| formula | space group | theory | result |
|---|---|---|---|
| triclinic Cr$_2$Na$_2$O$_7$ | P$\bar{1}$ | r2SCAN | theoretical band-gap energy 2.82 eV |
| orthorhombic Al$_5$Cu$_2$La | Immm | r2SCAN | magnitude of the Cu quadrupole coupling constant 5.02 MHz; position of the highest-frequency peak in the copper NQR spectrum 2.70 MHz |
| monoclinic La$_2$Br$_2$Cl$_3$ | C2/m | r2SCAN+rVV10 | ΔE$_f$ -2.51 eV/atom |
| NaAgMn2Cl6 | R3 | r2SCAN+U | average volume per atom 22.7 Å^3/atom |